r²SCAN+rVV10 run on Li3Hg3Sn (space group R3m) finished: B_0 = 41 GPa
LDA run on ScHf5N6 (space group C2/m) finished: B_0 = 290 GPa
r2SCAN run on InGaAl2O6 (space group Pna21) finished: B_0 = 140 GPa
r2SCAN run on LiCo11Ga24 (space group I4/mmm) finished: B_0 = 125 GPa
r2SCAN run on RaSrNb4N8 (space group P-31m) finished: B_0 = 86 GPa
LDA run on Zr5NbC6 (space group C2/m) finished: B_0 = 262 GPa
r²SCAN+rVV10 run on CdIBr (space group R3m) finished: B_0 = 20 GPa
r²SCAN+rVV10 run on RbSr2As5 (space group Cmc21) finished: B_0 = 38 GPa
r2SCAN run on Dy5Hf3N8 (space group R-3m) finished: B_0 = 215 GPa
r²SCAN+rVV10 run on CoGa15Si8Te8 (space group C2) finished: B_0 = 59 GPa
r2SCAN run on LaGeBO5 (space group P3_1) finished: B_0 = 143 GPa
r2SCAN run on HfZr4C4 (space group C2/m) finished: B_0 = 187 GPa
r2SCAN run on NaPd3B (space group Pm-3m) finished: B_0 = 130 GPa
r2SCAN run on Fe14AlSi (space group P4/mmm) finished: B_0 = 171 GPa
r2SCAN run on YTa3C4 (space group Cmmm) finished: B_0 = 278 GPa
r2SCAN run on Rh2Ge (space group Pnma) finished: B_0 = 222 GPa